Compound & Case & Method & Remark & Result \\
\hline
amorphous In-Ga-Zn oxide (In:Ga:Zn = 1:1:4) & Zn atom (neighbours O at 1.89, 1.92 and 2.05 Å; nearest metal Ga at 2.87 Å; 2.05 Å from the defect) at an O vacancy with one H 2.5 Å away (charge 0; as H on metal; the missing O was bonded to 1 In, 1 Ga and 2 Zn; the metals nearest to the vacant site are Ga at 1.8 Å, Zn at 2.1 Å, In at 2.4 Å, Zn at 2.5 Å and Ga at 3.3 Å) & LAK on r2SCAN geometries & a learned potential made the glass; this form is never the stable one in HSE06 & net s spin on the atom (in its PAW sphere) 0.011 electrons; net p spin on the atom (in its PAW sphere) 0.032 electrons; net d spin on the atom (in its PAW sphere) 0.017 electrons \\
amorphous In-Ga-Zn oxide (In:Ga:Zn = 4:1:1) & In atom (neighbours O at 2.04, 2.09, 2.12, 2.16 and 2.37 Å; nearest metal In at 2.98 Å; 2.83 Å from the defect) at an O vacancy holding one H (charge 0; as H on metal; the missing O was bonded to 3 In; nearest metals In at 1.9 Å, In at 2.3 Å, In at 2.8 Å, In at 3.1 Å and Ga at 3.1 Å) & r2SCAN & a learned potential made the glass; the structure isn't a minimum in HSE06; this form is never the stable one in HSE06 & net s spin on the atom (in its PAW sphere) 0.004 electrons; net p spin on the atom (in its PAW sphere) 0.003 electrons; net d spin on the atom (in its PAW sphere) 0.001 electrons \\
amorphous In-Ga-Zn oxide (In:Ga:Zn = 1:3:6) & Zn atom (neighbours O at 1.90 and 1.91 Å; H at 1.63 Å; nearest metal Ga at 2.69 Å; 1.55 Å from the defect) at an O vacancy holding one H (charge 0; as H on metal; the missing O was bonded to 1 Ga and 3 Zn; nearest metals Zn at 1.6 Å, Ga at 1.8 Å, Zn at 2.2 Å, Zn at 2.7 Å and Zn at 3.5 Å) & r2SCAN & a learned potential made the glass; this form is never the stable one in HSE06 & net s spin on the atom (in its PAW sphere) 0.022 electrons; net p spin on the atom (in its PAW sphere) 0.056 electrons; net d spin on the atom (in its PAW sphere) 0.019 electrons \\
amorphous InGaZnO₄ quenched at 270 K/ps & In atom (neighbours O at 2.06, 2.07, 2.15, 2.27 and 2.36 Å; nearest metal Zn at 3.05 Å; 5.45 Å from the defect) at an O vacancy holding one H (charge 0; as H on metal; the missing O was bonded to 2 In, 1 Ga and 1 Zn; nearest metals In at 2.1 Å, Zn at 2.2 Å, In at 2.3 Å, Ga at 3.2 Å and Ga at 3.4 Å) & LAK on r2SCAN geometries & a learned potential made the glass; it may ionize in a larger cell; this form is never the stable one in HSE06 & net s spin on the atom (in its PAW sphere) 0.003 electrons; net p spin on the atom (in its PAW sphere) 0.001 electrons; net d spin on the atom (in its PAW sphere) 0.000 electrons \\
Ga₂O₃ in the amorphous state & Ga atom (neighbours O at 1.82, 1.85, 1.86 and 1.87 Å; nearest metal Ga at 3.05 Å; 5.21 Å from the defect) at an O vacancy holding one H (charge 0; as H on metal; the missing O was bonded to 4 Ga; nearest metals Ga at 1.7 Å, Ga at 2.2 Å, Ga at 2.2 Å, Ga at 2.3 Å and Ga at 3.4 Å) & HSE06 on r2SCAN geometries & a learned potential made the glass; this form is never the stable one in HSE06 & net s spin on the atom (in its PAW sphere) 0.004 electrons; net p spin on the atom (in its PAW sphere) 0.002 electrons; net d spin on the atom (in its PAW sphere) 0.001 electrons \\
a-InGaZnO (In:Ga:Zn = 3:1:1) & In atom (neighbours O at 2.10, 2.10, 2.12, 2.22 and 2.26 Å; nearest metal Zn at 3.04 Å; 5.07 Å from the defect) at an O vacancy with one H 2.9 Å away (charge 0; as H on metal; the missing O was bonded to 2 In, 1 Ga and 1 Zn; the metals nearest to the vacant site are Ga at 1.6 Å, In at 2.2 Å, In at 2.3 Å, Zn at 2.4 Å and Ga at 3.2 Å) & r2SCAN & a learned potential made the glass; the structure isn't a minimum in HSE06; it may ionize in a larger cell; this form is never the stable one in HSE06 & net s spin on the atom (in its PAW sphere) 0.002 electrons; net p spin on the atom (in its PAW sphere) 0.000 electrons; net d spin on the atom (in its PAW sphere) 0.000 electrons \\
a-InGaZnO (In:Ga:Zn = 5:1:3) & H atom (neighbours In at 1.84 Å (which has 4 O), In at 1.91 Å (5 O); nearest O at 2.52 and 2.77 Å) at an O vacancy with one H 2.4 Å away (charge 0; as H on metal; the missing O was bonded to 2 In, 1 Ga and 1 Zn; the metals nearest to the vacant site are In at 2.0 Å, In at 2.0 Å, In at 2.6 Å, In at 3.3 Å and Ga at 3.5 Å) & LAK on r2SCAN geometries & a learned potential made the glass; the structure isn't a minimum in HSE06; it may ionize in a larger cell; this form is never the stable one in HSE06 & net s spin on the atom (in its PAW sphere) 0.008 electrons \\
a-InGaZnO (In:Ga:Zn = 1:1:2) & Ga atom (neighbours O at 1.82, 1.88 and 1.91 Å; nearest metal Zn at 2.89 Å; 4.85 Å from the defect) with the most spin in its sphere at an O vacancy (charge +1; the missing O was bonded to 2 Ga and 1 Zn; nearest metals Ga at 1.9 Å, Zn at 2.3 Å, Ga at 2.4 Å, Zn at 3.1 Å and Ga at 3.5 Å) & HSE06 on r2SCAN geometries & a learned potential made the glass; this form is never the stable one in HSE06 & net s spin on the atom (in its PAW sphere) 0.106 electrons; net p spin on the atom (in its PAW sphere) 0.094 electrons; net d spin on the atom (in its PAW sphere) 0.014 electrons \\
amorphous In-Zn oxide (In:Zn = 1:5) & Zn atom (neighbours O at 1.97, 1.97, 1.99 and 2.04 Å; nearest metal Zn at 2.93 Å; 4.66 Å from the defect) at an O vacancy with one H 2.1 Å away (charge 0; as H on metal; the missing O was bonded to 4 Zn; the metals nearest to the vacant site are Zn at 1.9 Å, Zn at 2.0 Å, Zn at 2.1 Å, Zn at 2.4 Å and Zn at 2.7 Å) & HSE06 on r2SCAN geometries & a learned potential made the glass; it may ionize in a larger cell; this form is never the stable one in HSE06 & net s spin on the atom (in its PAW sphere) 0.004 electrons; net p spin on the atom (in its PAW sphere) 0.002 electrons; net d spin on the atom (in its PAW sphere) 0.000 electrons \\
amorphous InZnO_x (In/Zn = 2/1) & Zn atom (neighbours O at 1.93, 1.95 and 2.05 Å; H at 1.72 Å; nearest metal Zn at 2.81 Å; 1.72 Å from the defect) at an O vacancy with one H 3.3 Å away (charge 0; as H on metal; the missing O was bonded to 1 In and 2 Zn; the metals nearest to the vacant site are In at 2.0 Å, In at 2.0 Å, In at 2.6 Å, In at 2.7 Å and In at 3.8 Å) & r2SCAN & a learned potential made the glass; it may ionize in a larger cell; this form is never the stable one in HSE06 & net s spin on the atom (in its PAW sphere) 0.005 electrons; net p spin on the atom (in its PAW sphere) 0.011 electrons; net d spin on the atom (in its PAW sphere) 0.006 electrons \\
amorphous GaZnO_x (Ga/Zn = 2/1) & O atom (neighbours Ga at 1.84 Å (which has 4 O), Ga at 1.85 Å (4 O), Ga at 2.14 Å (3 O); 3.83 Å from the defect) at an O vacancy holding one H (charge 0; as H on metal; the missing O was bonded to 2 Ga and 1 Zn; nearest metals Ga at 1.8 Å, Zn at 2.0 Å, Ga at 2.4 Å, Ga at 2.6 Å and Zn at 3.2 Å) & r2SCAN & a learned potential made the glass; it may ionize in a larger cell; this form is never the stable one in HSE06 & net s spin on the atom (in its PAW sphere) 0.011 electrons; net p spin on the atom (in its PAW sphere) 0.038 electrons \\
a-InGaZnO (In:Ga:Zn = 2:1:2) & In atom (neighbours O at 2.07, 2.10 and 2.14 Å; nearest metal Zn at 3.24 Å; 1.65 Å from the defect) with the most spin in its sphere at an O vacancy with one H 3.3 Å away (charge 0; as H on metal; the missing O was bonded to 1 In, 1 Ga and 1 Zn; the metals nearest to the vacant site are In at 1.7 Å, Zn at 2.1 Å, In at 2.2 Å, Ga at 3.4 Å and In at 3.5 Å) & r2SCAN & a learned potential made the glass; this form is never the stable one in HSE06 & net s spin on the atom (in its PAW sphere) 0.131 electrons; net p spin on the atom (in its PAW sphere) 0.094 electrons; net d spin on the atom (in its PAW sphere) 0.002 electrons \\